{"formula": "ordered WS₁.₇₅Se₀.₂₅", "sg": "Cm, monoclinic", "xc": "GFN1-xTB (tight binding)", "m_h* (harmonic average over directions) [m₀]": 0.676}
{"formula": "Ge₃TiO₈", "sg": "Cmmm, orthorhombic", "xc": "GGA-PBE", "m_h* (harmonic average over directions) [m₀]": 1.224}